Computed values

PbSi₇C₈ (space group P3m1, trigonal) | DFT (PBEsol) (remark: without LO-TO splitting) | highest Γ-point phonon frequency 934 cm^-1
ordered Si₀.₂₅Ge₀.₇₅C (space group P4̄3m, cubic), uniaxial [001] strain of +1% | DFT (PBEsol) (remark: without LO-TO splitting) | highest Γ-point phonon frequency 774 cm^-1